| Compound | Space group | System | Functional | Average DOS within approximately ±0.4 eV of the Fermi level [states/eV per atom] |
|---|---|---|---|---|
| Ta₄MoSi₃C₈ | #156 | neutral missing C atom (site 4 of 8), 48-atom cell | HSE12s | 0.333 |